{"formula": "SiCl2CH2CHCH2/NiSi(010) (Ni/Si-terminated, axis convention b < a < c)", "xc": "rev-vdW-DF2", "d_min(C–Si), adsorbate C to surface Si [Å]": 1.94, "shortest bond between an Si atom of the adsorbate and an Si atom of the surface [Å]": 2.33, "d_min(Cl–Ni), adsorbate Cl to surface Ni [Å]": 2.50, "C–C bond length in the adsorbate [Å]": 1.54, "C–Si bond distance in the adsorbate [Å]": 1.88, "maximum Si-Cl bond length within the adsorbate [Å]": 2.15}
{"formula": "H-terminated Si(001)-(2×1) stepped surface whose SB step edges are not rebonded", "case": "reaction SnCl4(g) + H* → SnCl3* + HCl(g) (exchange with a surface group; the two bonds swap partners) at a surface Si atom at a step's edge, 4.73 nm² supercell", "xc": "r2SCAN+rVV10", "remark": "not checked against measurements", "ΔE_ads before reaction (negative if bound) [eV]": -0.37, "energy of the separated products relative to the separated reactants [eV]": 0.03, "energy of reaction from isolated reactants to adsorbed products, before any product desorbs [eV]": -0.25, "energy cost of desorbing the gaseous product from the surface [eV]": 0.27}
{"formula": "melt-quenched amorphous InGaZnO4 (quench rate 3 K/ps)", "case": "Ga atom (bonded to 4 O; to 5 O without the defect; 2.31 Å from the defect) at interstitial H (charge -1; as a hydroxyl; nearest metals Ga at 2.3 Å, Zn at 2.5 Å, Zn at 2.6 Å, In at 3.0 Å and Zn at 3.1 Å)", "xc": "r2SCAN", "remark": "such values missed their lab check; a learned potential made the glass; it may ionize in a larger cell; metals trap two of the electrons, and in HSE06 such forms are almost never as stable as charge +1", "⁷¹Ga C_Q [MHz]": 4.2, "asymmetry parameter η of the electric field gradient tensor": 0.22}
{"formula": "amorphous indium gallium oxide with an atomic In:Ga ratio of 2:1", "case": "In atom (bonded to 6 O; 3.88 Å from the defect) at an O vacancy holding one H (charge +1; as H on metal; the missing O was bonded to 2 In and 1 Ga; nearest metals In at 2.0 Å, In at 2.1 Å, Ga at 2.8 Å, In at 3.1 Å and Ga at 3.2 Å)", "xc": "HSE06 on r2SCAN geometries", "remark": "such values missed their lab check, which had only other elements; a learned potential made the glass; includes a lasting rearrangement of the glass", "¹¹⁵In quadrupole coupling C_Q (eQV_zz/h) [MHz]": -390}
{"formula": "polar orthorhombic (Pca21) Hf0.5Zr0.5O2 with Zn on 3.12% of the cation sites and compensating vacancies on 1.56% of the O sites", "case": "zero stress, single Zr16Hf15ZnO63 SQS, homogeneous polarization switching via Pbcm, O ions crossing the cation planes", "xc": "r2SCAN", "remark": "not checked against measurements", "ferroelectric switching barrier [meV per formula unit]": 153.0, "energy of the switched state relative to the initial state, with the dopant sites unchanged [meV per formula unit]": 0.8, "spontaneous polarisation along c, taken as half the switched charge [μC cm⁻²]": 67.8}
{"formula": "surface reaction CH3CNCH3_ads → CH3CNCH2_ads + H_ads on RhAl(110), Al/Rh termination", "xc": "harmonic transition-state theory on RPBE//rev-vdW-DF2", "200 °C forward rate constant, log10(k/s⁻¹)": -2.7, "300 °C forward rate constant, log10(k/s⁻¹)": -0.1, "400 °C forward rate constant, log10(k/s⁻¹)": 1.8, "log10(k_rev/s⁻¹) at 300 °C, per site at unit coverages": 7.2}
{"formula": "amorphous oxide with a metal composition of In:Ga:Zn = 1:1:4", "case": "O atom (bonded to 1 Ga and 2 Zn at 1.82 to 2.08 Å), undefected host, quenched structure no. 1", "xc": "r2SCAN", "remark": "such values missed their lab check; a learned potential made the glass", "C_Q(¹⁷O) [MHz]": 3.51, "asymmetry parameter η of the electric field gradient tensor": 0.65}
{"formula": "amorphous oxide with a metal composition of In:Ga:Zn = 5:1:6", "case": "O atom (bonded to 4 Zn at 1.91 to 2.11 Å), undefected host, quenched structure no. 4", "xc": "r2SCAN", "remark": "such values missed their lab check; a learned potential made the glass", "C_Q(¹⁷O) [MHz]": -1.99, "asymmetry parameter η of the electric field gradient tensor": 0.52}
{"formula": "antipolar orthorhombic (Pbca) Hf0.5Zr0.5O2 with Mg on 3.12% of the cation sites and compensating vacancies on 1.56% of the O sites", "case": "clamped to the polar phase's (111) plane at +1% biaxial strain, in its own lowest orientation, one quasi-random Zr16Hf15MgO63 cell", "xc": "r2SCAN+rVV10", "remark": "not checked against measurements", "shortest axis of the pseudocubic unit cell [Å]": 5.045, "b_pc (a_pc ≤ b_pc ≤ c_pc) [Å]": 5.093, "maximum pseudocubic lattice parameter [Å]": 5.266}
{"formula": "dissociation of an isolated TaHF3 molecule into TaHF2 and F⁻ upon capture of a free electron", "xc": "r2SCAN-D4//ωB97X-D3(BJ)", "remark": "not checked against measurements; a ground state's spin is unsure", "thermochemical threshold E_th(0 K) [eV]": 2.82}
{"formula": "gas-phase reaction As(NEt2)3 + NH3 → As(NH2)(NEt2)2 + HNEt2", "xc": "transition-state theory on ωB97M(2)//PBE0-D3(BJ)", "remark": "not checked against measurements; the barrier from the reactants' complex may be much higher", "log10(k_obs/s⁻¹) under pseudo-first-order conditions, 100 Pa co-reactant, 200 °C": -13.8, "log10(k_obs/s⁻¹) under pseudo-first-order conditions, 100 Pa co-reactant, 300 °C": -11.0, "log10(k_obs/s⁻¹) under pseudo-first-order conditions, 100 Pa co-reactant, 400 °C": -9.1}
{"formula": "Ir3Si4", "sg": "Pnma", "xc": "RPBE//rev-vdW-DF2", "remark": "not checked against measurements", "harmonic formation free energy at 200 °C [eV per atom]": -0.639, "harmonic formation free energy at 300 °C [eV per atom]": -0.638, "harmonic formation free energy at 400 °C [eV per atom]": -0.638}
{"formula": "free pair of neutral chromium and rubidium atoms", "case": "lowest unrestricted SCF solution located", "xc": "scalar-relativistic r2SCAN", "spin-squared expectation value ⟨S²⟩ at 0.25 Å": 0.76, "spin-squared expectation value ⟨S²⟩ at 0.3 Å": 0.75, "spin-squared expectation value ⟨S²⟩ at 0.35 Å": 3.76, "spin-squared expectation value ⟨S²⟩ at 0.4 Å": 3.76, "spin-squared expectation value ⟨S²⟩ at 0.45 Å": 3.76, "spin-squared expectation value ⟨S²⟩ at 0.5 Å": 3.76}
{"formula": "gaseous GaI", "case": "name: gallium monoiodide", "xc": "r2SCAN-D4//ωB97X-D3(BJ)", "remark": "not checked against measurements; probably a little low, as the bonds to iodine come out too short", "vertical electron affinity (VEA) [eV]": 0.46, "E(neutral) − E(anion) at the anion's equilibrium geometry [eV]": 0.67}
{"formula": "Co(tmeda)Cl adsorbed on Si-terminated CoSi2(111)", "case": "tmeda: tetramethylethylenediamine", "xc": "rev-vdW-DF2", "remark": "this method missed its lab check; some starts fell apart, so it may be short-lived", "formation energy E_f with respect to solid cobalt and gaseous CH4, NH3, HCl and H2 [eV]": 3.16}
{"formula": "the aqueous cleavage of the P-O bond of PO(OH)2-OPO(OH)2 (a cluster model of phosphosilicate glass) by HF with H3O⁺", "case": "3 further explicit waters, etchant at 1 mol/L, its parts already together, associative path", "xc": "ωB97M-V/C-PCM//B3LYP-D4", "remark": "this method missed its lab check; the change with temperature is unreliable", "log10(k_Eyring/s⁻¹) per bond at 80 °C with 1 mol/L pre-associated etchant": -0.1}
{"formula": "Cl at the Σ3 (112)[1-10] symmetric tilt grain boundary in bcc Mo", "case": "one solute atom per 0.73 nm²", "xc": "PBEsol", "remark": "the same calculation in r2SCAN missed its lab check", "solute segregation energy to the lowest-energy site from a substitutional site in bulk Mo (negative if bound) [eV]": -0.50}
{"formula": "CH3C(CH2)NC(CH3)NCCH2_ad → CH2C(CH2)NC(CH3)NCCH2_ad + H_ad on δ-Ni2Si (100) (Ni-terminated, axes b < a < c)", "xc": "optB88-vdW//rev-vdW-DF2", "remark": "not checked against measurements", "reaction energy E_rxn, non-interacting separate adsorbates [eV]": 0.34}
{"formula": "gas-phase reaction Ni(CO)3(CNMe) → Ni(CO)3 + CNMe", "case": "CNMe: methyl isocyanide", "xc": "PBE0-D3(BJ)", "d(Ni-C) to the leaving ligand in the reactant [Å]": 1.855, "total WMBO to the leaving ligand": 0.46, "relaxed force constant of the cleaved bond, before cleavage [N/m]": 187, "q_Bader(leaving ligand) in the reactant [e]": 0.01, "electronic dissociation energy to frozen fragments [kJ mol⁻¹]": 170}
{"formula": "P63mc GaN containing 1.2×10²¹ cm⁻³ of Si_Ga substitutional defects (2.78% of Ga sites)", "case": "periodic dopants in the neutral charge state, lattice vectors of the r2SCAN-relaxed undoped host", "xc": "r2SCAN", "remark": "the same calculation in HSE06 missed its lab check", "[m_opt(SOC) − m_opt(no SOC)]/m_opt(no SOC) for the rigid-band pristine host with the same number of electrons [%]": 0.0}
{"formula": "low-cristobalite SiO2 (101) facet terminated by single silanols at 4.9/nm²", "case": "C atom (in a molecule with no bond to the surface; bonded to H, 2 C and Ru; C-C 1.44 to 1.52 Å, C-Ru 2.16 Å; one of 4 alike) of intact adsorbed (benzene)(1,3-cyclohexadiene)ruthenium, adsorption density 0.61 nm⁻²", "xc": "r2SCAN on r2SCAN+rVV10 geometries", "Q_Bader of C (ground state) [e]": -0.09, "Q_Bader of C (final state, incl. core-hole charge) [e]": -1.13, "Bader electron gain ΔN of the adsorbate in response to core ionization (overestimates the transferred charge)": 0.06, "CLS_max − CLS_min for C 1s over like atoms (initial state) [eV]": 0.38}
{"formula": "the gas-phase dissociative ionization e⁻ + SiF(NHMe) → Si(NHMe) + F⁺ + 2 e⁻", "xc": "PBE0-D3(BJ)//ωB97X-D3(BJ)", "remark": "not checked against measurements", "thermochemical threshold E_th(0 K) [eV]": 23.53}
{"formula": "H_i near the SiO2/Si-strained Si0.75Ge0.25(001) interface", "case": "in Si0.75Ge0.25, 3.9 Å from interface 2, bonds to 2 Si in charge state +1, to 1 Si in charge state -1", "xc": "HISS", "remark": "one site in one model; a metastable level in HSE06; the same calculation in HSE06 missed its lab check", "thermodynamic charge transition level ε(+1/0) referenced to the Si0.75Ge0.25 valence band maximum [eV]": 0.81, "thermodynamic charge transition level ε(0/-1) referenced to the Si0.75Ge0.25 valence band maximum [eV]": 0.68}
{"formula": "the reaction C2H5* → CH3CH* + H* on Ir(111)", "xc": "harmonic transition-state theory on r2SCAN+rVV10//rev-vdW-DF2", "remark": "the same calculation in rev-vdW-DF2 missed its lab check on barriers", "200 °C forward rate constant, log10(k/s⁻¹)": 11.0, "300 °C forward rate constant, log10(k/s⁻¹)": 11.3, "400 °C forward rate constant, log10(k/s⁻¹)": 11.5, "log10(k_rev/s⁻¹) at 300 °C, per site at unit coverages": 8.3}
{"formula": "AlN(0001), with NH2 on three in four of the top Al atoms and NH3 on the rest, after adsorbing 8.0 HF per nm²", "case": "1.00 nm² cell", "xc": "r2SCAN+rVV10", "remark": "from a provisional projection; the polar slab has an unscreened field", "⟨ICOHP⟩ of H–N bonds, added H bound to 1 N [eV]": -8.84, "ICOBI_avg (H–N) for added H with 1 H–N bonds": 0.86}
{"formula": "aqueous cleavage of the Si-H bond of Si(SiH3)(PH2)(OH)-H (a cluster model of silicon with phosphorus) by OH⁻", "case": "1 M etchant, 3 more waters treated explicitly, associative channel", "xc": "ωB97M-V/C-PCM//B3LYP-D4", "remark": "this method missed its lab check", "Gibbs free energy of the reactant complex relative to the separated reactants at 25 °C [kJ mol⁻¹]": -20.0, "ΔG_TS1 referenced to the separate reactants (Si–O bond making and H transfer, T = 25 °C) [kJ mol⁻¹]": 31.7, "ΔG(INT1, adduct) at 25 °C relative to separated reactants [kJ mol⁻¹]": -5.5, "ΔG(isolated reactants → transition state 2) for cleavage of the Si–H bond at 25 °C [kJ mol⁻¹]": 31.4, "relative free energy of the bond-cleaved second intermediate bearing a new group on its center (25 °C, sum of isolated reactants set to zero) [kJ mol⁻¹]": 12.7, "TS3 free energy referenced to the free reactants (H transfer, 25 °C) [kJ mol⁻¹]": 13.3}
{"formula": "InGaZnO4 (space group R3m) doped with 1.4×10²¹ cm⁻³ Ta on 11.1% of the In sites", "case": "host crystal with unmixed Ga and Zn layers at its undoped r2SCAN lattice constants, regularly spaced neutral dopants, without spin-orbit effects", "xc": "LAK on r2SCAN geometries", "remark": "not checked against measurements; its carriers are neither clearly free nor bound", "mean energy of the second-lowest Ta d level in the conduction band (above the valence band edge) [eV]": 3.94, "bottom of the second-lowest Ta d level in the conduction band (above the valence band edge) [eV]": 3.78, "top of the second-lowest Ta d level in the conduction band (above the valence band edge) [eV]": 4.41, "filling of the second-lowest Ta d level in the conduction band [%]": 0.0, "share on Ta of the second-lowest Ta d level in the conduction band [%]": 61}
{"formula": "interstitial O in a stack of orthorhombic Hf0.5Zr0.5O2 between TiN(111) electrodes with 5.6 more O per nm²", "case": "5.5 Å from the electrode's outer plane at interface 1, in the orthorhombic Hf0.5Zr0.5O2, 6.3×10¹³ per cm²", "xc": "r2SCAN", "remark": "one site in one model; the oxide holds a little charge at the Fermi level", "stable charge state for E_F at the electrode Fermi level [e]": -2}
{"formula": "gaseous AlI", "case": "name: aluminium monoiodide", "xc": "ωB97M-V//ωB97X-D3(BJ)", "vertical ionization energy [eV]": 8.77, "IE_ad [eV]": 8.77}
{"formula": "chd adsorbed on Si-terminated tetragonal MoSi2(112)", "case": "chd: 1,3-cyclohexadiene", "xc": "rev-vdW-DF2", "remark": "this method missed its lab check", "adsorption energy ΔE_ads (exothermic negative) [eV]": -2.00, "reaction energy of formation from gaseous CH4 and gaseous H2 [eV]": 4.55}
{"formula": "Zr adatom on a freestanding 2H-MoS2 monolayer", "xc": "r2SCAN+rVV10", "remark": "the same atoms are lower as another defect; such values missed their lab check", "donor level (1+/0) above E_v [eV]": 1.03, "donor level (1+/0) below E_c [eV]": 0.74, "ε(+1/0) − E_vac [eV]": -5.13, "acceptor level (0/1-) above E_v [eV]": 2.07, "acceptor level (0/1-) below E_c [eV]": -0.31, "ε(0/-1) − E_vac [eV]": -4.09}
{"formula": "perovskite CaTiO3 with 1 Mg for Ti and 1 O vacancy in 8 formula units", "case": "lowest arrangement found, stress-free, space group P1, pseudocubic axes a ≤ b ≤ c", "xc": "LDA", "remark": "not checked against measurements", "cell parameter a [Å]": 3.765, "lattice parameter b [Å]": 3.780, "c lattice parameter [Å]": 3.780, "volume per formula unit [Å3]": 53.78, "average cation–anion–cation bond angle between linked octahedra [°]": 152.9, "largest absolute difference between a cell angle and 90° [°]": 1.3}